First-principles data

LDA run on Mg-Zr co-doped h-BN-like AlN (8.33% Mg, 8.33% Zr of cation sites), constrained to be planar, epitaxially strained to the (0001) plane of the wurtzite phase at -1% biaxial strain, single Al₄₀Mg₄Zr₄N₄₈ SQS (remark: not checked against measurements) finished: relative energy with respect to the wurtzite film = 364.8 meV per formula unit
r²SCAN run on layered hexagonal AlN, held flat, with Zr substituted on 6.25% of cation sites and 2.08% of cation sites left vacant for charge compensation, epitaxially strained to the (0001) plane of the wurtzite phase at +2% biaxial strain, single Al₄₄Zr₃N₄₈ SQS (remark: not checked against measurements) finished: relative energy with respect to the wurtzite film = 207.7 meV per formula unit
r2SCAN+rVV10 run on Gd-doped layered hexagonal GaN (33.3% of cation sites, layers held flat), epitaxially strained to the (0001) plane of the wurtzite phase at +1% biaxial strain, single Ga₃₂Gd₁₆N₄₈ SQS (remark: not checked against measurements) finished: relative energy with respect to the wurtzite film = 317.3 meV per formula unit
LDA run on Ca-Zr co-doped h-BN-like GaN (16.7% Ca, 16.7% Zr of cation sites), constrained to be planar, epitaxially strained to the (0001) plane of the wurtzite phase at -2% biaxial strain, single Ga₃₂Ca₈Zr₈N₄₈ SQS (remark: not checked against measurements) finished: relative energy with respect to the wurtzite film = 399.4 meV per formula unit
r²SCAN run on layered hexagonal (held flat) AlN with Y on 8.33% of the cation sites, clamped to the wurtzite phase's (0001) plane at 0% biaxial strain, one quasi-random Al44Y4N48 cell (remark: not checked against measurements) finished: relative energy with respect to the wurtzite film = 412.1 meV per formula unit
PBEsol run on layered hexagonal (held flat) GaN with Ca on 16.7% of the cation sites and Si on 16.7% of the cation sites, clamped to the wurtzite phase's (0001) plane at +2% biaxial strain, one quasi-random Ga32Ca8Si8N48 cell (remark: not checked against measurements) finished: relative energy with respect to the wurtzite film = 395.5 meV per formula unit
PBEsol run on layered hexagonal (held flat) AlN with Zn on 16.7% of the cation sites and Hf on 16.7% of the cation sites, clamped to the wurtzite phase's (0001) plane at +1% biaxial strain, one quasi-random Al32Zn8Hf8N48 cell (remark: not checked against measurements) finished: relative energy with respect to the wurtzite film = 224.0 meV per formula unit
HSE06 on r2SCAN+rVV10 geometries run on Mg-Si co-doped h-BN-like AlN (16.7% Mg, 16.7% Si of cation sites), constrained to be planar, epitaxially strained to the (0001) plane of the wurtzite phase at -3% biaxial strain, single Al₃₂Mg₈Si₈N₄₈ SQS (remark: not checked against measurements) finished: relative energy with respect to the wurtzite film = 642.6 meV per formula unit
PBEsol run on layered hexagonal Al₀.₇₅Sc₀.₂₅N, held flat, with Zr substituted on 6.25% of cation sites and 2.08% of cation sites left vacant for charge compensation, epitaxially strained to the (0001) plane of the wurtzite phase at +3% biaxial strain, single Al₃₂Sc₁₂Zr₃N₄₈ SQS (remark: not checked against measurements) finished: relative energy with respect to the wurtzite film = 34.0 meV per formula unit